Computed values

compound; symmetry; theory; B_0 [GPa]
Ga2BAs2Sb; Imm2, No. 44; r2SCAN; 80